Simulation summary

tetragonal Zr9Pt11 (I4/m, No. 87), crystal structure from r2SCAN | GGA-PBEsol | Fermi velocity averaged over the Fermi surface 2.73 ×10⁵ m/s
hexagonal Zr5AgIn3 (P63/mcm, No. 193), crystal structure from r2SCAN | HSE06 hybrid DFT | Fermi velocity averaged over the Fermi surface 3.71 ×10⁵ m/s
sylvanite (AgAuTe4), at the r2SCAN equilibrium geometry, lattice constants ordered b < a < c | r2SCAN meta-GGA (remark: without dispersion, so weakly bound layers or chains may lie too far apart; its Fermi surface is small, so slight doping could change this greatly; it has a gap, or nearly one, in some functional, so may be no metal) | Fermi velocity averaged over the Fermi surface 3.27 ×10⁵ m/s
cubic Li2CdPb (F-43m, No. 216), crystal structure from r2SCAN | HSE06 hybrid DFT (remark: the lattice has imaginary phonons at 295 K in one or more functionals) | Fermi velocity averaged over the Fermi surface 8.51 ×10⁵ m/s
RhSn2 (Cmce), r2SCAN structure, axes b < c < a | GGA-PBEsol | Fermi velocity averaged over the Fermi surface 6.24 ×10⁵ m/s
tetragonal Nb5Se4 (I4/m, No. 87), crystal structure from r2SCAN | HSE06 hybrid DFT | Fermi velocity averaged over the Fermi surface 4.81 ×10⁵ m/s
hexagonal LaTiGe3 (P63/mmc, No. 194), crystal structure from r2SCAN | GGA-PBEsol | Fermi velocity averaged over the Fermi surface 4.99 ×10⁵ m/s
monoclinic Ca2Os3B5 (C2, No. 5), structure optimized with r2SCAN, axes chosen so that a > c > b | r²SCAN + SOC | Fermi velocity averaged over the Fermi surface 3.42 ×10⁵ m/s
filled skutterudite Co4SnSb12, crystal structure from r2SCAN | r²SCAN + SOC | Fermi velocity averaged over the Fermi surface 4.53 ×10⁵ m/s
VRh3 (Pm-3m), r2SCAN structure | GGA-PBEsol | Fermi velocity averaged over the Fermi surface 5.71 ×10⁵ m/s
cubic Cu4Al (P213, No. 198), crystal structure from r2SCAN | HSE06 hybrid DFT | Fermi velocity averaged over the Fermi surface 6.99 ×10⁵ m/s
hexagonal LuPtIn (P-62m, No. 189), crystal structure from r2SCAN | HSE06 hybrid DFT | Fermi velocity averaged over the Fermi surface 6.07 ×10⁵ m/s